Computed values

AlGaAu₅ (#74) by r2SCAN → electrons per atom (filled shells, Al 3p) 2.4, band centre from the Fermi level (filled shells, Al 3p) -4.76 eV
Ca5As8 (C2/m) by r2SCAN+rVV10 → electrons per atom (filled shells, As 4s) 1.7, band centre from the valence band top (filled shells, As 4s) -10.28 eV, electrons per atom (filled shells, As 4p) 4.1, band centre from the valence band top (filled shells, As 4p) -2.22 eV
Y3Rh2PtZn3 (P-62m) by r2SCAN → electrons per atom (filled shells, Y 4d) 2.2, band centre from the Fermi level (filled shells, Y 4d) -2.55 eV, electrons per atom (filled shells, Rh 4d) 8.6, band centre from the Fermi level (filled shells, Rh 4d) -2.40 eV, electrons per atom (filled shells, Pt 5d) 9.2, band centre from the Fermi level (filled shells, Pt 5d) -3.55 eV
Cs2NpBr4F2 (C2/m) by r2SCAN+U → electrons per atom (filled shells, Br 4p) 5.5, band centre from the valence band top (filled shells, Br 4p) -1.34 eV, electrons per atom (filled shells, F 2p) 5.4, band centre from the valence band top (filled shells, F 2p) -3.96 eV
PtAu14Zn (Amm2) by r2SCAN → electrons per atom (filled shells, Pt 5d) 9.2, band centre from the Fermi level (filled shells, Pt 5d) -2.56 eV, electrons per atom (filled shells, Au 5d) 9.8, band centre from the Fermi level (filled shells, Au 5d) -4.29 eV, electrons per atom (filled shells, Zn 3d) 10, band centre from the Fermi level (filled shells, Zn 3d) -7.50 eV
CaEuCN₂Br₂ (#8) by r2SCAN → electrons per atom (filled shells, Eu 5d) 0.9, band centre from the valence band top (filled shells, Eu 5d) -5.76 eV, electrons per atom (filled shells, Eu 4f) 7.0, band centre from the valence band top (filled shells, Eu 4f) -0.11 eV, electrons per atom (filled shells, C 2p) 1.9, band centre from the valence band top (filled shells, C 2p) -7.66 eV
Cs₂GeI₂Cl₄ (#139) by r2SCAN+rVV10 → electrons per atom (filled shells, Cs 5p) 6.0, band centre from the valence band top (filled shells, Cs 5p) -6.97 eV, electrons per atom (filled shells, Ge 4s) 1.2, band centre from the valence band top (filled shells, Ge 4s) -9.27 eV, electrons per atom (filled shells, Ge 4p) 2.1, electrons per atom (filled shells, I 5p) 5.3
AlHSe (#58) by r2SCAN+rVV10 → electrons per atom (filled shells, Al 3p) 1.6, electrons per atom (filled shells, H 1s) 1.2, band centre from the valence band top (filled shells, H 1s) -2.20 eV, electrons per atom (filled shells, Se 4p) 4.6, band centre from the valence band top (filled shells, Se 4p) -2.09 eV
AgIrLa₃ (#62) by r2SCAN → electrons per atom (filled shells, La 5d) 2.2, band centre from the Fermi level (filled shells, La 5d) -1.92 eV, electrons per atom (filled shells, La 4f) 0.2, band centre from the Fermi level (filled shells, La 4f) -2.13 eV, electrons per atom (filled shells, Ir 5d) 7.9, band centre from the Fermi level (filled shells, Ir 5d) -2.93 eV
V₅Si₃B (#193) by r2SCAN → electrons per atom (filled shells, V 3d) 4.1, band centre from the Fermi level (filled shells, V 3d) -2.37 eV, electrons per atom (filled shells, Si 3p) 3.0, band centre from the Fermi level (filled shells, Si 3p) -4.00 eV, electrons per atom (filled shells, B 2p) 2.5, band centre from the Fermi level (filled shells, B 2p) -3.99 eV
Y₅SiBi₂ (#62) by r2SCAN+rVV10 → electrons per atom (filled shells, Bi 6p) 3.8, band centre from the Fermi level (filled shells, Bi 6p) -2.99 eV
SnZrPd₂ (#194) by r2SCAN → electrons per atom (filled shells, Pd 4d) 9.2, band centre from the Fermi level (filled shells, Pd 4d) -3.74 eV, electrons per atom (filled shells, Zr 4d) 2.8, band centre from the Fermi level (filled shells, Zr 4d) -2.42 eV, electrons per atom (filled shells, Sn 5s) 1.3, band centre from the Fermi level (filled shells, Sn 5s) -8.21 eV
LaH₂At (#59) by r2SCAN → electrons per atom (filled shells, La 5d) 1.9, band centre from the valence band top (filled shells, La 5d) -2.12 eV, electrons per atom (filled shells, La 4f) 0.2, band centre from the valence band top (filled shells, La 4f) -1.02 eV, electrons per atom (filled shells, H 1s) 1.2, band centre from the valence band top (filled shells, H 1s) -2.01 eV
Fe2AlGe (Pm-3m) by r2SCAN → electrons per atom (filled shells, Ge 4p) 2.9, band centre from the Fermi level (filled shells, Ge 4p) -4.96 eV
La2AgZn4Ge3 (P-4m2) by r2SCAN → electrons per atom (filled shells, Zn 3d) 9.9, band centre from the Fermi level (filled shells, Zn 3d) -7.94 eV, electrons per atom (filled shells, Ge 4s) 1.5, band centre from the Fermi level (filled shells, Ge 4s) -9.11 eV, electrons per atom (filled shells, Ge 4p) 3.6, band centre from the Fermi level (filled shells, Ge 4p) -3.21 eV
AgNi₄Nb (#216) by r2SCAN → electrons per atom (filled shells, Nb 4d) 4.4, band centre from the Fermi level (filled shells, Nb 4d) -3.05 eV, electrons per atom (filled shells, Ni 3d) 8.8, band centre from the Fermi level (filled shells, Ni 3d) -2.22 eV, electrons per atom (filled shells, Ag 4d) 9.7, band centre from the Fermi level (filled shells, Ag 4d) -5.58 eV
Nb10Ge6B (P-31m) by r2SCAN → electrons per atom (filled shells, B 2p) 2.4, band centre from the Fermi level (filled shells, B 2p) -3.19 eV
C14H26CdN2O12 (P-1) by r2SCAN+rVV10 → electrons per atom (filled shells, C 2p) 2.7, band centre from the valence band top (filled shells, C 2p) -4.52 eV, electrons per atom (filled shells, O 2p) 4.9, band centre from the valence band top (filled shells, O 2p) -3.09 eV
GaNi₁₄W (#123) by r2SCAN → electrons per atom (filled shells, W 5d) 5.0, band centre from the Fermi level (filled shells, W 5d) -3.79 eV, electrons per atom (filled shells, Ni 3d) 8.8, band centre from the Fermi level (filled shells, Ni 3d) -2.24 eV, electrons per atom (filled shells, Ga 4s) 1.3, band centre from the Fermi level (filled shells, Ga 4s) -8.08 eV
Nd(HSeO3)(SeO3)·2H2O (P212121) by r2SCAN+rVV10 → electrons per atom (filled shells, O 2p) 4.9, band centre from the valence band top (filled shells, O 2p) -2.56 eV
ZnPd₅S (#123) by r2SCAN → electrons per atom (filled shells, Pd 4d) 9.3, band centre from the Fermi level (filled shells, Pd 4d) -2.87 eV, electrons per atom (filled shells, Zn 3d) 10, band centre from the Fermi level (filled shells, Zn 3d) -6.87 eV, electrons per atom (filled shells, S 3p) 4.3, band centre from the Fermi level (filled shells, S 3p) -6.12 eV
Zr3Ru4Al (Pmmm) by r2SCAN → electrons per atom (filled shells, Zr 4d) 2.9, band centre from the Fermi level (filled shells, Zr 4d) -2.75 eV, electrons per atom (filled shells, Ru 4d) 7.4, band centre from the Fermi level (filled shells, Ru 4d) -2.38 eV, electrons per atom (filled shells, Al 3p) 2.1, band centre from the Fermi level (filled shells, Al 3p) -3.23 eV
AlTiSc₂ (#123) by r2SCAN → electrons per atom (filled shells, Sc 3d) 1.9, band centre from the Fermi level (filled shells, Sc 3d) -1.37 eV, electrons per atom (filled shells, Ti 3d) 2.9, band centre from the Fermi level (filled shells, Ti 3d) -1.18 eV, electrons per atom (filled shells, Al 3p) 2.8, band centre from the Fermi level (filled shells, Al 3p) -2.04 eV
CdSb₂S₄ (#12) by r2SCAN+rVV10 → electrons per atom (filled shells, Cd 4d) 10, band centre from the valence band top (filled shells, Cd 4d) -7.95 eV, electrons per atom (filled shells, Sb 5s) 1.9, band centre from the valence band top (filled shells, Sb 5s) -8.12 eV, electrons per atom (filled shells, Sb 5p) 2.4, electrons per atom (filled shells, S 3p) 4.7
CoNi2 (I4/mmm) by r2SCAN → electrons per atom (filled shells, Co 3d) 7.7, band centre from the Fermi level (filled shells, Co 3d) -2.99 eV, electrons per atom (filled shells, Ni 3d) 8.8, band centre from the Fermi level (filled shells, Ni 3d) -2.35 eV
Tl2HgF4 (Cmmm) by r2SCAN → electrons per atom (filled shells, Tl 6s) 1.8, band centre from the valence band top (filled shells, Tl 6s) -2.74 eV, electrons per atom (filled shells, Tl 6p) 0.5, band centre from the valence band top (filled shells, Tl 6p) -3.27 eV, electrons per atom (filled shells, Hg 5d) 9.9, band centre from the valence band top (filled shells, Hg 5d) -4.84 eV
Ce₂NaBr₆ (#162) by r2SCAN+U → electrons per atom (filled shells, Ce 5d) 1.2, band centre from the valence band top (filled shells, Ce 5d) -5.29 eV, electrons per atom (filled shells, Ce 4f) 1.4, band centre from the valence band top (filled shells, Ce 4f) -0.96 eV, electrons per atom (filled shells, Br 4p) 5.4, band centre from the valence band top (filled shells, Br 4p) -5.08 eV
Au₅Pt₅Sr₂ (#47) by r2SCAN → electrons per atom (filled shells, Pt 5d) 9.2, band centre from the Fermi level (filled shells, Pt 5d) -2.73 eV, electrons per atom (filled shells, Au 5d) 9.7, band centre from the Fermi level (filled shells, Au 5d) -4.44 eV
Al₂Ru₃Zr (#123) by r2SCAN → electrons per atom (filled shells, Zr 4d) 2.9, band centre from the Fermi level (filled shells, Zr 4d) -2.61 eV, electrons per atom (filled shells, Ru 4d) 7.5, band centre from the Fermi level (filled shells, Ru 4d) -2.10 eV, electrons per atom (filled shells, Al 3p) 2.0, band centre from the Fermi level (filled shells, Al 3p) -3.49 eV
CsGeAsTe3 (P21/m) by r2SCAN+rVV10 → electrons per atom (filled shells, As 4s) 2.0, band centre from the valence band top (filled shells, As 4s) -10.34 eV, electrons per atom (filled shells, As 4p) 2.9, band centre from the valence band top (filled shells, As 4p) -4.19 eV, electrons per atom (filled shells, Te 5s) 1.8, band centre from the valence band top (filled shells, Te 5s) -10.82 eV
C₅H₁₀N₂O (#9) by r2SCAN+rVV10 → electrons per atom (filled shells, C 2p) 2.8, band centre from the valence band top (filled shells, C 2p) -5.06 eV, electrons per atom (filled shells, H 1s) 0.6, band centre from the valence band top (filled shells, H 1s) -5.74 eV, electrons per atom (filled shells, O 2p) 5.0, band centre from the valence band top (filled shells, O 2p) -4.26 eV
Ir₃Co (#194) by r2SCAN → electrons per atom (filled shells, Co 3d) 7.6, band centre from the Fermi level (filled shells, Co 3d) -2.92 eV, electrons per atom (filled shells, Ir 5d) 7.9, band centre from the Fermi level (filled shells, Ir 5d) -3.75 eV